First-principles data

| Crystal | Symmetry | Functional | Formation energy [eV/atom] | measured |
|---|---|---|---|---|
| C54 TiSi2 | Fddd | r2SCAN | -0.5 | formation enthalpy = -42.9 kcal/mol (orthorhombic) |
| AlGa2N3 | Cmc2_1 | r2SCANh | -1.0 | - |
| In4Pd3Li | Im-3m | r2SCAN | -0.5 | - |
| Bi2AuRh | P-3m1 | r2SCAN | -0.1 | - |
| PbCaTe2 | R-3m | r2SCAN+rVV10 | -1.2 | - |
| RhZr | Cmcm | r2SCAN | -0.9 | - |
| NdFeGe2 | P21/m | LDA | -0.6 | - |
| GaZnPS | Pmm2 | HSE06 | -0.7 | - |
| Ga4Sr3Ge4 | C2/m | r2SCAN | -0.5 | - |
| Ca5Ge3 | I4/mcm | r2SCAN | -0.7 | - |
| AcOCl | P4/nmm | r2SCAN | -3.5 | - |
| Sb3Te2 | R-3m | r2SCAN+rVV10 | 0.0 | - |
| Ta4TiBa3O15 | Pc | r2SCAN | -3.3 | - |
| Ti4Y3O12 | Im-3m | r2SCAN | -3.4 | - |
| Co4MnNb | F-43m | r2SCAN | -0.1 | - |
| Pb4Zr3TiO12 | Pm | r2SCAN | -2.7 | - |
| TiCaGeO5 | C2/c | HSE06 | -2.7 | - |
| Ni8Fe3 | C2/m | r2SCAN | -0.1 | - |
| BeZnSe2 | I-42d | HSE06 | -0.9 | - |
| Cu4PdEr | F-43m | r2SCAN | -0.4 | - |
| MgSr2BaSi2O8 | P-3m1 | r2SCAN+rVV10 | -3.3 | - |
| sulvanite-type Cu3VTe4 | P-43m | r2SCAN+rVV10 | -0.3 | - |
| Co2Sc7Te2 | Imm2 | r2SCAN | -0.6 | - |
| PtLa2 | R-3m | r2SCAN | -0.9 | - |